{"formula": "ZnK4P2", "sg": "R-3m", "case": "+4.5% shear deformation between [0001] and [1-100]", "xc": "DFT (PBE)", "remark": "doubtful", "harmonic mean of the directional hole effective masses [m_0]": 2.507}
{"formula": "Al4TeSe2S", "sg": "P3m1", "case": "cell parameters taken from Ga4TeSe2S", "xc": "r2SCAN meta-GGA", "harmonic mean of the directional hole effective masses [m_0]": 0.349}
{"formula": "W3MoS5Se3", "sg": "Pm", "case": "at 2 GPa", "xc": "rev-vdW-DF2", "harmonic mean of the directional hole effective masses [m_0]": 0.742}
{"formula": "Ta2InLuO8", "sg": "P2", "case": "under biaxial strain of +3% in the (001) plane, other dimensions fixed", "xc": "DFT (PBEsol)", "remark": "doubtful", "harmonic mean of the directional hole effective masses [m_0]": 1.812}
{"formula": "CdBeNCl", "sg": "P3m1", "xc": "DFT (PBEsol)", "remark": "doubtful", "harmonic mean of the directional hole effective masses [m_0]": 0.417}
{"formula": "AlGa3O6", "sg": "Cm", "case": "under biaxial strain of -0.5% in the (100) plane", "xc": "RPBE", "harmonic mean of the directional hole effective masses [m_0]": 3.457}
{"formula": "Cd5S3Se2", "sg": "R3m", "case": "at 2 GPa", "xc": "mBJ", "harmonic mean of the directional hole effective masses [m_0]": 0.494}
{"formula": "B1 LiCl", "case": "under biaxial strain of -2% in the (001) plane", "xc": "DFT (PBE)", "harmonic mean of the directional hole effective masses [m_0]": 1.133, "strain energy per atom [meV atom⁻¹]": 2.847, "direction-averaged in-plane stress σ_ip (positive for tension) [GPa]": -1.390}
{"formula": "HfZnCu2S4", "sg": "I-4", "case": "-1% axial strain in the [110] direction", "xc": "DFT (PBE)", "remark": "doubtful", "harmonic mean of the directional hole effective masses [m_0]": 0.786}
{"formula": "InGaAlP3", "sg": "Cm", "xc": "RPBE+D3", "harmonic mean of the directional hole effective masses [m_0]": 0.266}
{"formula": "GeSi5N8", "sg": "Pm", "case": "under biaxial strain of -3% in the (001) plane", "xc": "DFT (PBE)", "remark": "doubtful", "harmonic mean of the directional hole effective masses [m_0]": 1.549, "strain energy per atom [meV atom⁻¹]": 28.08}
{"formula": "HFeO2", "sg": "P-1", "case": "at 4 GPa", "xc": "DFT (PBEsol)", "harmonic mean of the directional hole effective masses [m_0]": 1.084, "maximum site-projected spin moment [μB]": 3.586, "experiment": "HFeO2 (α (goethite), Pnma) at ambient pressure: ordered moment = 4 μB (for Fe)"}
{"formula": "demicheleite-(Cl) (BiSCl)", "case": "under biaxial strain of -1% in the (001) plane", "xc": "PBE+D3(BJ)", "harmonic mean of the directional hole effective masses [m_0]": 0.787, "strain energy per atom [meV atom⁻¹]": 0.646, "direction-averaged in-plane stress σ_ip (positive for tension) [GPa]": -0.378}
{"formula": "MoWS2Se2", "sg": "P-6m2", "case": "-1% axial strain in the [1-100] direction", "xc": "DFT-LDA", "harmonic mean of the directional hole effective masses [m_0]": 0.732, "strain energy per atom [meV atom⁻¹]": 1.248, "longitudinal stress in uniaxial tension (+) or compression (−) [GPa]": -2.253}
{"formula": "Ag2CuTeS3Br", "sg": "Cm", "xc": "DFT (PBEsol)", "remark": "doubtful", "harmonic mean of the directional hole effective masses [m_0]": 1.049}
{"formula": "BiNbLi2O6", "sg": "R-3", "case": "+0.75% axial strain in the [0001] direction", "xc": "DFT (PBEsol)", "harmonic mean of the directional hole effective masses [m_0]": 2.047, "strain energy per atom [meV atom⁻¹]": 0.251, "longitudinal stress in uniaxial tension (+) or compression (−) [GPa]": 1.111}